{"compound": "the reaction SiH2N(CH3)2* → N(CH3)2* + SiH2* on Si/Ti-terminated C54-TiSi2(131) (axes a < b < c)", "method": "rev-vdW-DF2", "N-Si bond length in the transition state (breaking bond) [Å]": 2.43, "TS imaginary mode frequency with a frozen slab (absolute value) [cm⁻¹]": 159, "net adsorbate charge at the transition state from Bader analysis [e]": -0.52, "ZPE difference between transition state and initial state [eV]": -0.05}
{"compound": "SiCl2N(C(CH3)(NCH3))(CH3)* → Me-amd* + SiCl2* on the Co/Si-terminated CoSi(100) surface", "system": "Me-amd: N,N'-dimethylacetamidinate", "method": "rev-vdW-DF2", "N-Si bond length in the transition state (breaking bond) [Å]": 2.41, "TS imaginary mode frequency with a frozen slab (absolute value) [cm⁻¹]": 113, "net adsorbate charge at the transition state from Bader analysis [e]": -0.44, "ZPE difference between transition state and initial state [eV]": -0.02}
{"compound": "*SiH2N(CH3)2 → *N(CH3)2 + *SiH2 on the Si-terminated (111) facet of CoSi2", "method": "rev-vdW-DF2", "N-Si bond length in the transition state (breaking bond) [Å]": 2.92, "TS imaginary mode frequency with a frozen slab (absolute value) [cm⁻¹]": 112, "net adsorbate charge at the transition state from Bader analysis [e]": -0.46, "ZPE difference between transition state and initial state [eV]": -0.07}
{"compound": "the reaction SiBr3N(CH3)2* → N(CH3)2* + SiBr3* on Si-terminated NbSi2(10-12)", "method": "rev-vdW-DF2", "N-Si bond length in the transition state (breaking bond) [Å]": 2.06, "TS imaginary mode frequency with a frozen slab (absolute value) [cm⁻¹]": 89, "net adsorbate charge at the transition state from Bader analysis [e]": -0.84, "ZPE difference between transition state and initial state [eV]": -0.06}
{"compound": "the reaction SiClN(CH3)2* → N(CH3)2* + SiCl* on Sc/Si-terminated ScSi(010) (axes c < a < b)", "method": "rev-vdW-DF2", "remark": "a reactant or product has no intact minimum; further bonds break past the saddle", "N-Si bond length in the transition state (breaking bond) [Å]": 2.87, "TS imaginary mode frequency with a frozen slab (absolute value) [cm⁻¹]": 103, "net adsorbate charge at the transition state from Bader analysis [e]": -1.35}
{"compound": "reaction SiHN(C(CH3)(NCH(CH3)2))(CH(CH3)2)* → iPr-amd* + SiH* on Ni/Si-terminated NiSi(010) (axes b < a < c)", "system": "iPr-amd: N,N'-diisopropylacetamidinate", "method": "rev-vdW-DF2", "N-Si bond length in the transition state (breaking bond) [Å]": 2.56, "TS imaginary mode frequency with a frozen slab (absolute value) [cm⁻¹]": 84, "net adsorbate charge at the transition state from Bader analysis [e]": -0.42, "ZPE difference between transition state and initial state [eV]": -0.01}
{"compound": "the reaction SiClN(CH3)2* → N(CH3)2* + SiCl* on Si-terminated IrSi(011) (axes b < a < c)", "method": "rev-vdW-DF2", "N-Si bond length in the transition state (breaking bond) [Å]": 2.68, "TS imaginary mode frequency with a frozen slab (absolute value) [cm⁻¹]": 143, "net adsorbate charge at the transition state from Bader analysis [e]": 0.11, "ZPE difference between transition state and initial state [eV]": -0.05}
{"compound": "*SiH2N(CH3)2 → *N(CH3)2 + *SiH2 on the Si-terminated (111) facet of NiSi2", "method": "rev-vdW-DF2", "N-Si bond length in the transition state (breaking bond) [Å]": 2.97, "TS imaginary mode frequency with a frozen slab (absolute value) [cm⁻¹]": 76, "net adsorbate charge at the transition state from Bader analysis [e]": -0.45, "ZPE difference between transition state and initial state [eV]": -0.07}
{"compound": "SiN* → N* + Si* on Al/Sc-terminated Al3Sc(111)", "method": "rev-vdW-DF2", "N-Si bond length in the transition state (breaking bond) [Å]": 2.37, "TS imaginary mode frequency with a frozen slab (absolute value) [cm⁻¹]": 151, "net adsorbate charge at the transition state from Bader analysis [e]": -2.84, "ZPE difference between transition state and initial state [eV]": -0.02}
{"compound": "*SiHN(CH3)2 → *N(CH3)2 + *SiH on the Si-terminated (110) facet of Mo3Si", "method": "rev-vdW-DF2", "N-Si bond length in the transition state (breaking bond) [Å]": 2.80, "TS imaginary mode frequency with a frozen slab (absolute value) [cm⁻¹]": 119, "net adsorbate charge at the transition state from Bader analysis [e]": -0.75, "ZPE difference between transition state and initial state [eV]": -0.07}